Calculated properties

Ta5Ru (Cmmm, no. 65) was studied in PBEsol+DMFT, where its largest screened d-shell local moment in the paramagnetic phase equals 0.000 Bohr magnetons, its largest instantaneous d-shell magnetic moment equals 1.514 Bohr magnetons and its quasiparticle mass enhancement equals 1.013. V4Cr2N3 (C2, no. 5) was studied in PBEsol+DMFT, where its largest screened d-shell local moment in the paramagnetic phase equals 0.448 Bohr magnetons, its largest instantaneous d-shell magnetic moment equals 2.041 Bohr magnetons and its quasiparticle mass enhancement equals 1.388. Within PBEsol+DMFT, TaWVC3 (R3, no. 146) is found to have a largest screened d-shell local moment in the paramagnetic phase of 0.255 Bohr magnetons, a largest instantaneous d-shell magnetic moment of 1.757 Bohr magnetons and a quasiparticle mass enhancement of 1.109. titanium monoaluminide (P63/mmc, no. 194) was studied in PBEsol+DMFT, where its largest screened d-shell local moment in the paramagnetic phase equals 0.260 Bohr magnetons, its largest instantaneous d-shell magnetic moment equals 1.670 Bohr magnetons and its quasiparticle mass enhancement equals 1.217.